crystal & case & functional & remark & result \\
\hline
unsupported 6-cation-layer ZrO₂ (-111) slab cleaved from the monoclinic P21/c phase & bare, doped with 1 Al for Zr and 1 F for O per 44 Å² cell, dopants in the outermost cation layer & LDA on r2SCAN+rVV10 geometries & not checked against measurements & Al solution energy with corundum Al2O3 and HF as sources and monoclinic ZrO₂ and H₂O as sinks -0.495 eV per Al; vacuum-level step change ΔΔE_vac (doped minus undoped, dopant side minus opposite side) 0.01 eV \\
unsupported 6-cation-layer HfO₂ (111) slab cleaved from the monoclinic P21/c phase & Hf-site Al doping in the outermost metal layer, 2 Al and 1 vacant O site per 49 Å² of film, uncapped & r2SCAN on r2SCAN+rVV10 geometries & not checked against measurements & Al solution energy referenced to α-Al2O3 and m-HfO₂ 0.604 eV per Al; vacuum-level step change ΔΔE_vac (doped minus undoped, dopant side minus opposite side) 0.25 eV \\